First-principles data

r²SCAN+rVV10 run on a-SiO2 surface, OH coverage 4.1 nm⁻², etch step (*O)3Si(OH) + HF(g) + NH3(g) → (*O)3SiF + H2O(g) + NH3(g) (HF replacing OH, with NH3 as the proton's relay), starting geometry around one Si atom: Si-O bonds of 1.60, 1.63, 1.64 and 1.64 Å, in a cell of 1.45 nm² (remark: not checked against measurements; a proton is already shared or passed in the adsorbed state; one patch of a glass that a learned potential made; one site of one small amorphous model; the surface is metastable, as it has a lower form) finished: joint adsorption energy of both molecules prior to reaction, with negative values for bound states = -1.83 eV
HSE06-D3(BJ)//r²SCAN+rVV10 run on Si0.5Ge0.5(100), with OH on each dimer's Si and H on its Ge, on alternate sides of the row, etch step (*Ge)2(*GeH)Si(OH) + H2O(g) + H2O(g) → (*Ge)(*GeH)Si(OH)2 + *GeH + H2O(g) (H2O breaking the Si-Ge back bond, with a second H2O as the proton's relay), at the Si that starts bonded to O at 1.66, Ge at 2.39, Ge at 2.39 and Ge at 2.46 Å, whose 2.39 Å bond breaks, 1.22 nm² cell (remark: not checked against measurements; one random arrangement of the alloy) finished: simultaneous adsorption energy of both reactant molecules (below zero when bound) = -1.26 eV, reaction energy ΔEr (free reactants → free products) = -0.26 eV, energy of reaction for the most favourable site examined, with reactants and products at infinite separation = -0.35 eV, energy of reaction from infinitely separated reactants to surface-bound products prior to desorption = -0.74 eV, E_des of the gaseous product = 0.48 eV
r²SCAN+rVV10 run on Ge(100) 2×1 with each dimer SH-capped on one atom and H-capped on the other, the SH-capped atoms all on the same side of the row, etch step (*Ge)2(*GeH)Ge(SH) + HF(g) + H2O(g) → (*Ge)2GeF(SH) + *GeH2 + H2O(g) (HF breaking the Ge-Ge dimer bond, with H2O as the proton's relay), initial-state site: d(Ge–S) = 2.26 Å, d(Ge–Ge) = 2.45, 2.46, 2.50 Å, cell area 1.28 nm² (remark: not checked against measurements) finished: joint adsorption energy of both molecules prior to reaction, with negative values for bound states = -1.16 eV, reaction energy ΔE = E(separated products) − E(separated reactants) = -0.39 eV, energy change from the separated reactants to the products as adsorbed, desorption not included = -0.77 eV, energy change on desorption of the gaseous product = 0.38 eV
HSE06-D3(BJ)//r²SCAN+rVV10 run on amorphous Si3N4 functionalized with NH2 (4.3/nm²) and NH (4.3/nm²), etch step (*N)2(*NH)Si(NH2) + HF(g) + NH3(g) → (*N)2(*NH)SiF + NH3(g) + NH3(g) (HF replacing NH2, with NH3 as the proton's relay), initial d(Si-N) = 1.71, 1.71, 1.81, 1.85 Å at the reacting Si, 1.71 Å bond broken, cell area 1.16 nm² (remark: not checked against measurements; a proton is already shared or passed in the adsorbed state; one patch of a glass that a learned potential made; one site of one small amorphous model; the surface is metastable, as it has a lower form) finished: simultaneous adsorption energy of both reactant molecules (below zero when bound) = -1.60 eV
HSE06-D3(BJ)//r²SCAN+rVV10 run on Si(111), with one CH3 on each top Si atom, etch step (*Si)3Si(CH3) + HF(g) + HF(g) → (*Si)3SiF + CH4(g) + HF(g) (HF replacing CH3, with a second HF as the proton's relay), 1.15 nm² cell (remark: not checked against measurements) finished: simultaneous adsorption energy of both reactant molecules (below zero when bound) = -0.47 eV, reaction energy ΔEr (free reactants → free products) = -1.26 eV, energy of reaction from infinitely separated reactants to surface-bound products prior to desorption = -1.68 eV, total desorption energy of the two gaseous products = 0.43 eV
HSE06-D3(BJ)//r²SCAN+rVV10 run on amorphous Si2N2O with 1.7 NH2, 3.4 OH and 3.4 NH per nm², etch step (*NH)2(*O)SiF + HF(g) + H2O(g) → (*NH)2SiF2 + *OH + H2O(g) (HF breaking the Si-O back bond, with H2O as the proton's relay), at the Si that starts bonded to F at 1.59, O at 1.64, N at 1.69 and N at 1.71 Å, whose 1.64 Å bond breaks, 1.18 nm² cell (remark: not checked against measurements; a proton is already shared or passed in the adsorbed state; one patch of a glass that a learned potential made; one site of one small amorphous model; the surface is metastable, as it has a lower form) finished: simultaneous adsorption energy of both reactant molecules (below zero when bound) = -1.49 eV
r²SCAN+rVV10 run on GaN(10-10) with each topmost Ga capped by one NH2 and each topmost N by one H, etch step *Ga + *NH + HF(g) + NH3(g) → *Ga-F + *NH-H + NH3(g) (HF splitting its H-F bond over Ga and NH, with NH3 as the proton's relay), in-plane cell area of 0.99 nm² (remark: not checked against measurements) finished: simultaneous adsorption energy of both reactant molecules (below zero when bound) = -1.22 eV
ωB97M-V//r²SCAN+rVV10 run on (2×2) GaAs(100) capped by As dimers, one H per dimer, etch step *Ga + *AsH + HF(g) + NH3(g) → *Ga-F + *AsH-H + NH3(g) (HF splitting its H-F bond over Ga and AsH, with NH3 as the proton's relay), cell area 1.28 nm² (remark: not checked against measurements) finished: joint adsorption energy of both molecules prior to reaction, with negative values for bound states = -1.05 eV, reaction energy ΔE = E(separated products) − E(separated reactants) = -0.23 eV, energy change from the separated reactants to the products as adsorbed, desorption not included = -0.48 eV, energy change on desorption of the gaseous product = 0.26 eV
RPBE//r²SCAN+rVV10 run on fluorinated β-Ga2O3(010) slab with a terminal F density of 2.9 nm⁻² and a bridging F density of 8.7 nm⁻², etch step *GaF2 + *O + HF(g) + H2O(g) → *GaF2-F + *O-H + H2O(g) (HF splitting its H-F bond over GaF2 and O, with H2O as the proton's relay), at a site with one Ga that starts bonded to F at 1.75, F at 1.99, O at 1.87, O at 1.87 and O at 2.05 Å, 1.37 nm² cell (remark: not checked against measurements; the surface is metastable, as it has a lower form) finished: simultaneous adsorption energy of both reactant molecules (below zero when bound) = -1.28 eV, reaction energy ΔEr (free reactants → free products) = 0.09 eV